Calculated properties

Compound & Space group & Functional & Effective mass of electrons [m0] \\
\hline
Rb2Cu2NiCl6 & P-1 & r2SCAN+U+rVV10 & 35.00 \\
KPbFeOF$_6$ & #11 & r2SCAN+U & 29.00 \\
Cs6Br5 & C2/m & r2SCAN+rVV10 & 1.50 \\
LaRuSbO6 & P312 & r2SCAN & 4.20 \\
MnP2S8 & P-1 & r2SCAN+rVV10 & 7.40 \\
O & #69 & r2SCAN+rVV10 & 3.10 \\
Rb$_6$I$_5$ & #12 & r2SCAN+rVV10 & 2.10 \\
Li4FeN2 & P-1 & r2SCAN & 1.80 \\
MgVO$_3$ & #2 & r2SCAN+U & 11.00 \\